Computed values

Formula, Symmetry, Case, Theory, Remark, Result, lab value
Hf6CN5, C2/m, -, PBEsol, -, ΔH_f -1.83 eV atom⁻¹, -
orthorhombic tridymite (SiO2), C2221, "(110) surface, 8.8 Å film", PBE, -, surface energy γ 1.49 J m-2, SiO2 (phase not stated): mean surface energy = 0.287 J/m² (surface free energy in vacuo)
In2Al3Sb5, Cm, "neutral In vacancy (site 1 of 2), 30-atom cell", PBE, -, average nearest-neighbor outward relaxation at the defect site -0.443 angstrom; largest displacement magnitude among host-lattice atoms 0.531 angstrom, -
wurtzite H₄NF, -, "(10-10) facet, 3.8 Å film", r2SCAN, -, extent of the slab's atomic coordinates along the surface normal 3.294 angstrom; minimum interatomic distance 1.013 angstrom, -
TiNbO4, Cmmm, "(100) surface, 6.6 Å film", PBE, doubtful: it includes the strain energy of another functional's geometry, surface energy γ 0.39 J m-2, -
Al2PAs, Pmn21, "(100) surface, 3.9 Å film", PBEsol, -, surface energy γ 0.73 J m-2, -
Al1 Ga2 Sb3, "I-4m2, #119", -, HSE06@PBE, -, computed VBM–CBM gap 0.95 eV, -
ordered Mg₀.₅Zn₀.₅O, "P3m1, #156", "nitrogen atom occupying an oxygen lattice site (N_O) (next to 3 Mg and 1 Zn), under +0.8% of biaxial strain in the (0001) plane, 8.33% N", PBE, -, lattice constant a 3.326 angstrom; lattice constant c 5.216 angstrom; average of the 4 shortest interatomic distances from the doping site 2.034 angstrom; lattice volume change on a per-atom basis 1.011 %, -
HfTiO4, I-4m2, "(100) surface, 7.8 Å film", HSE06, -, ionization potential (IP) 7.92 eV, -
ordered Ga₀.₅Al₀.₅N, "P3m1, #156", "carbon atom occupying a nitrogen lattice site (C_N) (site 6 of 6), 1 in 24", PET-OMat-S (machine-learned potential), -, energy of substitution 3.56 eV, -
As1 Hg1 K1, "P6₃/mmc, #194", -, r2SCAN, -, ΔH_f -0.46 eV atom⁻¹, -
Ru1 Sn2, "I4/mcm, #140", "(101) facet, 6.4 Å film", PET-OMat-S (machine-learned potential), -, surface energy γ 0.90 J m-2, -
Al1 C1 Hf1 Nb1, "P-3m1, #164", "boron atom occupying a carbon lattice site (B_C) (next to 6 Nb), 1 in 8", PET-OMAD-S (machine-learned potential), -, energy of substitution 0.33 eV, -
GaAl2BN4, Pm, "neutral B vacancy, 32-atom cell", r2SCAN+rVV10, doubtful: a reported test of magnetic order or of stability may not show what is said of it, largest displacement magnitude among host-lattice atoms 1.005 angstrom, -
ordered Zr₀.₅Ti₀.₅O₂, "P2/c, #13", "vanadium atom occupying a zirconium lattice site, 1 in 6", PBEsol, -, total magnetization of the cell 1 μB, -
wurtzite gallium antimonide, -, "(10-10) facet, 7.6 Å film", revPBE, -, electron affinity (EA) 3.67 eV, "GaSb (cubic, F-43m): electron affinity = 4.06 eV (300 K)"